Computed values

Calculations on scheelite-type SrMoO4 (I41/a) with HSE06 yield an electron effective mass of 2.15 mₑ. Calculations on Zn5Se3Te2 (R3m) with BLYP yield an electron effective mass of 0.08 mₑ. Calculations on InGa₄Sb₅ (Imm2, orthorhombic) with r2SCAN+D4 (remark: doubtful: the gap is so narrow that the bands may be inverted) yield an electron effective mass of 0.02 mₑ. With PBEsol, we obtain for Rb₂HgGeSe₄ (I4̄2m, tetragonal) an electron effective mass of 0.43 mₑ. Calculations on Mg2SeI2 (R-3m) with rev-vdW-DF2 yield an electron effective mass of 0.42 mₑ. Calculations on a two-dimensional (2D) nanosheet of VTe₂H (R3m, rhombohedral) (layer count 1) with LDA yield an electron effective mass of 0.60 mₑ. Calculations on LiNbSO (C2/m) with PBEsol (remark: doubtful: the cells may differ in a second way, such as a distortion that only some of them made, so their differences needn't come from the stated change) yield an electron effective mass of 0.80 mₑ. With MS0, we obtain for PdSeO₃ (C2/m, monoclinic) (remark: doubtful: differences from other cells or methods may come from unequal k-meshes, smearings or other settings) an electron effective mass of 1.25 mₑ.